Simulation summary

crystal & case & theory & remark & Δφ$_{Bn}$ on switching P from pointing toward the electrode to pointing away from it [eV] \\
\hline
tetragonal BaTiO$_3$(001) thin film (space group P4mm) with platinum (001) top and bottom electrodes shorted together & 17 cation planes thick, ending in BaO, fcc Pt strained to fit the film, abrupt single-domain model & LDA on r2SCAN+rVV10 geometries & the same calculation in r2SCAN+rVV10 missed its lab check; includes any change in the interface's bonding & -0.36 \\